DFT results

Formula, Space group, Case, Functional, Remark, Result
HfTi2Mo3N6, P3m1, (0001) in-plane biaxial strain of +1.6%, PBEsol, -, "density of states within about 0.4 eV of the Fermi level 0.416 states/eV per atom; energy relative to the unstrained cell 8.950 meV/atom; mean in-plane stress, positive in tension 8.785 GPa"
V2MoS6, P4_2/mnm, -, PBEsol, -, density of states within about 0.4 eV of the Fermi level 0.683 states/eV per atom
HfZrTi2Si8, Cm, "+1% biaxial strain in the (001) plane, other dimensions held", PBE, -, "density of states within about 0.4 eV of the Fermi level 0.293 states/eV per atom; energy relative to the unstrained cell 3.270 meV/atom; mean in-plane stress, positive in tension 3.426 GPa"
Hf3C2N, C2/m, "(010)-plane biaxial strain: +2.25%, cell clamped out of plane", PBEsol, -, "density of states within about 0.4 eV of the Fermi level 0.200 states/eV per atom; energy relative to the unstrained cell 23.59 meV/atom; mean in-plane stress, positive in tension 13.49 GPa"
Zr2CN, P4/mmm, "[110], [001] shear strain component = +2.4%", PBEsol, -, density of states within about 0.4 eV of the Fermi level 0.258 states/eV per atom; energy relative to the unstrained cell 3.548 meV/atom; shear stress 3.866 GPa
PbSi2, P3m1, fixed SnSi2 cell, PBE, -, density of states within about 0.4 eV of the Fermi level 0.278 states/eV per atom
Mo3ReS6Se2, P3m1, "[1-100], [11-20] shear strain component = +3%", PBE+D3(BJ), -, density of states within about 0.4 eV of the Fermi level 0.219 states/eV per atom; energy relative to the unstrained cell 3.934 meV/atom; shear stress 2.396 GPa
NbWAl10, P312, (0001) in-plane biaxial strain of +1.5%, PBE, doubtful, density of states within about 0.4 eV of the Fermi level 0.318 states/eV per atom
HfZrN2, P4/nmm, -2.4% biaxial strain in the (110) plane, PBE, -, density of states within about 0.4 eV of the Fermi level 0.287 states/eV per atom
V2WMoS8, Pmm2, -, r2SCAN, doubtful, density of states within about 0.4 eV of the Fermi level 0.432 states/eV per atom
La4PdNiO8, C2/m, -, PBEsol, not the ground state, density of states within about 0.4 eV of the Fermi level 0.197 states/eV per atom; spin polarisation near the Fermi level -15.88 %; largest spin moment on one atom 0.902 μB
RuCo2NiSi8, P4/mmm, -, r2SCAN, -, density of states within about 0.4 eV of the Fermi level 0.323 states/eV per atom
ordered Ta0.5Nb0.5O2, P2_1/c, fixed TaIrO4 cell, vdW-DF-cx, -, density of states within about 0.4 eV of the Fermi level 0.737 states/eV per atom
ordered NbTiSe2.5Te1.5, Pm, -, PBE+D3(BJ), -, density of states within about 0.4 eV of the Fermi level 0.679 states/eV per atom
ZnC2S4, P2_1/c, -1.5% uniaxial deformation along [001], rev-vdW-DF2, -, "density of states within about 0.4 eV of the Fermi level 0.268 states/eV per atom; energy relative to the unstrained cell 0.459 meV/atom; uniaxial stress, positive in tension -0.395 GPa"
ordered YIn1.5Ga0.5As3, Pmm2, under 4 GPa, PBE+D2, -, density of states within about 0.4 eV of the Fermi level 0.346 states/eV per atom
Nb3NiSe6, P6_322, -, PBEsol, not the ground state, density of states within about 0.4 eV of the Fermi level 0.626 states/eV per atom; spin polarisation near the Fermi level -1.19 %; largest spin moment on one atom 0.492 μB
antiperovskite Mn3PdN, Pm-3m, NM calculation, r2SCAN, -, density of states within about 0.4 eV of the Fermi level 1.395 states/eV per atom
Ti3Nb2VN6, Amm2, -, rev-vdW-DF2, -, density of states within about 0.4 eV of the Fermi level 0.464 states/eV per atom
Zn3Al2Ge3N8, Cmm2, under 2.5 GPa, PBEsol, doubtful, density of states within about 0.4 eV of the Fermi level 0.025 states/eV per atom
WNbSi4, I4_1/amd, -, r2SCAN, -, density of states within about 0.4 eV of the Fermi level 0.253 states/eV per atom
MnPdF4, Cmmm, spins antiparallel between neighbouring (110) planes, PBEsol, -, density of states within about 0.4 eV of the Fermi level 0.687 states/eV per atom; largest spin moment on one atom 3.308 μB; energy relative to the ferromagnetic start 315.9 meV per Mn atom
MnFe2Co4Ni5, Pmm2, -, PBE, -, density of states within about 0.4 eV of the Fermi level 1.007 states/eV per atom; spin polarisation near the Fermi level -36.55 %; largest spin moment on one atom 3.051 μB
La-123 (Ba2LaCu3O7), Pmmm, +3% uniaxial deformation along [001], PBEsol, doubtful, "density of states within about 0.4 eV of the Fermi level 0.331 states/eV per atom; uniaxial stress, positive in tension 3.892 GPa"
MoFeIr2B2, Pmn2_1, (010) in-plane biaxial strain of +2%, LAK, -, density of states within about 0.4 eV of the Fermi level 0.464 states/eV per atom; spin polarisation near the Fermi level -11.84 %; largest spin moment on one atom 3.066 μB
Ga4C, R-3m, (0001) in-plane biaxial strain of +1%, PBEsol, -, density of states within about 0.4 eV of the Fermi level 0.269 states/eV per atom
Ti3W3C5, Cm, (001) in-plane biaxial strain of +0.8%, PBEsol, -, "density of states within about 0.4 eV of the Fermi level 0.363 states/eV per atom; energy relative to the unstrained cell 2.243 meV/atom; mean in-plane stress, positive in tension 4.090 GPa"
InB7P8, Pmm2, at 3 GPa, LDA, -, density of states within about 0.4 eV of the Fermi level 0.086 states/eV per atom
KCoNiIn9, P-6m2, (10-10) in-plane biaxial strain of -2.4%, TPSS, "doubtful: the k-mesh, or the interpolation on it, may be too coarse", density of states within about 0.4 eV of the Fermi level 0.322 states/eV per atom
TaNSe, P21/c, "+1.6% uniaxial strain along [010], other dimensions held", r2SCAN, -, density of states within about 0.4 eV of the Fermi level 0.108 states/eV per atom
Ru3Co6Cu5, P3m1, -0.5% uniaxial deformation along [0001], PBEsol, -, "density of states within about 0.4 eV of the Fermi level 0.990 states/eV per atom; spin polarisation near the Fermi level -21.01 %; largest spin moment on one atom 1.595 μB; energy relative to the unstrained cell 0.364 meV/atom; uniaxial stress, positive in tension -1.440 GPa"
MnFe2Ni9, P-3m1, +1.5% uniaxial deformation along [1-100], revTPSS, -, "density of states within about 0.4 eV of the Fermi level 0.707 states/eV per atom; spin polarisation near the Fermi level -41.07 %; largest spin moment on one atom 3.283 μB; energy relative to the unstrained cell 2.067 meV/atom; uniaxial stress, positive in tension 4.199 GPa"